Simulation summary

Q: What does HSE06 ΔSCF on r2SCAN+rVV10 geometries give for a C atom (bonded to H, O and 2 C) of intact adsorbed iPrOH on am-HfO2 with a surface F concentration of 6.7 at./nm² (adsorption density 0.84 nm⁻²) (remark: its lab check passed, but had no case like this; one small patch, and a learned potential made the glass; the surface is metastable, as it has a lower form; a bond of the surface opens)?
A: The C 1s binding energy (referenced to the vacuum level of the adsorbate-free surface, calibrated to one measured line) is 292.65 eV.

Q: What does HSE06 ΔSCF on r2SCAN+rVV10 geometries give for a C atom (in a molecule with no bond to the surface; bonded to 3 H and C; C-C 1.51 Å; one of 3 alike) of intact adsorbed Zr(NEtMe)4 on α-cristobalite SiO2(101) with 4.9 single silanols per nm² (coverage 0.61 per nm²) (remark: its lab check passed, but had no case like this; at best metastable, as a reacted form is lower)?
A: The C 1s binding energy (referenced to the vacuum level of the adsorbate-free surface, calibrated to one measured line) is 289.92 eV.